DFT results

Crystal, Functional, Closest atomic contact across the interface [angstrom], Interface dipole [eV]
MgAu (110) (Pm-3m)/InF3 (0001) (R-3c) stack, r²SCAN+rVV10, 1.86, -0.737
Ag (110) (Fm-3m)/Y2Ti2O7 (110) (Fd-3m) stack, r²SCAN+rVV10, 2.33, 0.795
P6/mmm TaB2(0001) on Fm-3m ZrO2(111), r²SCAN+rVV10, 2.14, 1.05
"RuAl (110) (Pm-3m)/As2Te3 (100) (C2/m) stack, lattice match 4", r²SCAN+rVV10, 2.33, 0.400